Compound & Space group & Case & Method & Remark & Result \\
\hline
Pt1 S4 Te4 Zr3 & P2/m & - & v2-sregTM & - & near-Fermi-level density of states (DOS, window half-width ≈ 0.4 eV) 0.309 states/eV per atom \\
Co2 Hf3 Si5 Zr2 & Pmm2 & same cell size and shape as Hf$_3$Co$_2$Pt$_2$Si$_5$ & DFT (PBEsol) & - & near-Fermi-level density of states (DOS, window half-width ≈ 0.4 eV) 0.701 states/eV per atom; degree of spin polarisation around E$_F$ -8.59 %; maximum local spin moment 0.605 μB \\
Co1 Rh2 S2 Se2 & Imma & - & r²SCAN+rVV10 & - & near-Fermi-level density of states (DOS, window half-width ≈ 0.4 eV) 0.618 states/eV per atom \\
Ge1 Hf1 Se8 Sn2 & P$\bar{1}$ & - & r²SCAN+D3(BJ) & doubtful: the average over energy may be far from the value at the Fermi level itself, and can even change the other way & near-Fermi-level density of states (DOS, window half-width ≈ 0.4 eV) 0.367 states/eV per atom \\
ordered ZrS$_{0.4}$Se$_{0.8}$Te$_{0.8}$ & P3m1 & same cell size and shape as Pt$_5$S$_2$Se$_4$Te$_4$ & rev-vdW-DF2 & - & near-Fermi-level density of states (DOS, window half-width ≈ 0.4 eV) 0.344 states/eV per atom \\
ordered HgGe$_{0.5}$Si$_{0.5}$As$_2$ & P1 & - & DFT (PBEsol) & - & near-Fermi-level density of states (DOS, window half-width ≈ 0.4 eV) 0.236 states/eV per atom \\
C14H12N2Se4 & P-1 & - & DFT-LDA & - & near-Fermi-level density of states (DOS, window half-width ≈ 0.4 eV) 0.107 states/eV per atom \\
Mn1 W5 & Cmmm & AFM, alternating (010) planes & r2SCAN meta-GGA & - & near-Fermi-level density of states (DOS, window half-width ≈ 0.4 eV) 0.635 states/eV per atom; maximum local spin moment 2.651 μB \\
La3 Pd2 Pt7 & R$\bar{3}$m & - & r2SCAN meta-GGA & - & near-Fermi-level density of states (DOS, window half-width ≈ 0.4 eV) 0.600 states/eV per atom \\
Au3 Cu1 Mg2 Zn10 & Cm & - & r2SCAN meta-GGA & - & near-Fermi-level density of states (DOS, window half-width ≈ 0.4 eV) 0.261 states/eV per atom \\
Al3 As1 P2 & C2/c & - & HSE06 hybrid DFT & - & near-Fermi-level density of states (DOS, window half-width ≈ 0.4 eV) 0.264 states/eV per atom \\
Mn2Ga3 & P4/m & spins ferromagnetic & AM05 & - & near-Fermi-level density of states (DOS, window half-width ≈ 0.4 eV) 0.554 states/eV per atom; degree of spin polarisation around E$_F$ -16.02 %; maximum local spin moment 2.518 μB \\
MoRuCoAl9 & R3 & - & DFT (PBEsol) & - & near-Fermi-level density of states (DOS, window half-width ≈ 0.4 eV) 0.386 states/eV per atom; degree of spin polarisation around E$_F$ -34.08 %; maximum local spin moment 0.933 μB \\
U3Si & I4/mcm & - & DFT (PBEsol) & - & near-Fermi-level density of states (DOS, window half-width ≈ 0.4 eV) 2.132 states/eV per atom \\
MgIn7La4Pt2Li2 & P1 & -0.5% biaxial strain in the (001) plane & r2SCAN meta-GGA & - & near-Fermi-level density of states (DOS, window half-width ≈ 0.4 eV) 0.591 states/eV per atom; energy difference ΔE with respect to the unstrained lattice 0.376 meV/atom; mean biaxial stress (tension positive) -0.521 GPa \\
Ni1 Pt1 & R$\bar{3}$m & spin-unpolarized & r2SCAN meta-GGA & - & near-Fermi-level density of states (DOS, window half-width ≈ 0.4 eV) 1.757 states/eV per atom \\
N1 O1 Sn4 & I4$_1$md & - & optB86b-vdW & - & near-Fermi-level density of states (DOS, window half-width ≈ 0.4 eV) 0.365 states/eV per atom \\
ordered Mg$_{0.5}$Zn$_{0.5}$Rh$_2$Ga & P4/mmm & P4/mmm ordering, 67% unlike pairs & SOGGA & - & near-Fermi-level density of states (DOS, window half-width ≈ 0.4 eV) 0.339 states/eV per atom \\
Ba1 C6 Ta4 & P4/mmm & -1% [110] uniaxial strain & SG4 & - & near-Fermi-level density of states (DOS, window half-width ≈ 0.4 eV) 0.552 states/eV per atom; energy difference ΔE with respect to the unstrained lattice 0.455 meV/atom; uniaxial stress σ (positive in tension) -0.869 GPa \\
Ag3 Cd6 Sr1 Zn1 & Amm2 & at 2 GPa & HSE06 hybrid DFT & - & near-Fermi-level density of states (DOS, window half-width ≈ 0.4 eV) 0.353 states/eV per atom \\
orthorhombic TiNiSi & Pnma & +2.4% shear strain between [010] and [001] & r2SCAN meta-GGA & - & near-Fermi-level density of states (DOS, window half-width ≈ 0.4 eV) 0.478 states/eV per atom; energy difference ΔE with respect to the unstrained lattice 2.918 meV/atom; τ 3.003 GPa \\
Mo4 S10 Zr1 & P$\bar{3}$m1 & - & HSE06 hybrid DFT & - & near-Fermi-level density of states (DOS, window half-width ≈ 0.4 eV) 0.292 states/eV per atom \\
As1 Ga3 N5 Sb3 & P3m1 & - & HLE17 & - & near-Fermi-level density of states (DOS, window half-width ≈ 0.4 eV) 0.231 states/eV per atom \\
ZnIrBr6 & P-3 & - & DFT-LDA & - & near-Fermi-level density of states (DOS, window half-width ≈ 0.4 eV) 0.665 states/eV per atom \\
Au1 In1 Ni8 Sn2 & P3m1 & at 16 GPa & r2SCAN meta-GGA & - & near-Fermi-level density of states (DOS, window half-width ≈ 0.4 eV) 0.696 states/eV per atom \\
C6 Si3 Ta2 Ti1 & P3m1 & biaxially strained by +1% in the (11$\bar{2}$0) plane & HLE17 & doubtful: the average over energy may be far from the value at the Fermi level itself, and can even change the other way & near-Fermi-level density of states (DOS, window half-width ≈ 0.4 eV) 0.333 states/eV per atom \\
Mg1 Pt9 Zr2 & P4/mmm & biaxially strained by +2% in the (110) plane & WC & - & near-Fermi-level density of states (DOS, window half-width ≈ 0.4 eV) 0.567 states/eV per atom \\
C4 N5 Te3 & P$\bar{1}$ & at 4.5 GPa & TM & - & near-Fermi-level density of states (DOS, window half-width ≈ 0.4 eV) 0.201 states/eV per atom \\
ZnPbHg6Te8 & Pm & - & DFT (PBEsol) & - & near-Fermi-level density of states (DOS, window half-width ≈ 0.4 eV) 0.135 states/eV per atom \\
Ag1 Cr2 Ni1 & P4/mmm & - & DFT (PBEsol) & - & near-Fermi-level density of states (DOS, window half-width ≈ 0.4 eV) 1.138 states/eV per atom; maximum local spin moment 2.168 μB; MAE (positive for easy axis) 0.034 meV/atom; MAE density (easy axis if positive) 0.429 MJ/m³; μ$_{orb}$ of the most magnetic element -0.011 μB; G$_{VRH}$ 84.94 GPa \\
LuY5Bi6 & C2/m & - & MGGAC & - & near-Fermi-level density of states (DOS, window half-width ≈ 0.4 eV) 0.109 states/eV per atom \\
Ti2Se3Te & P-6m2 & +2.4% uniaxial strain along [0001], other dimensions held & r²SCAN+D3(BJ) & - & near-Fermi-level density of states (DOS, window half-width ≈ 0.4 eV) 0.535 states/eV per atom; energy difference ΔE with respect to the unstrained lattice 0.969 meV/atom; uniaxial stress σ (positive in tension) 0.701 GPa \\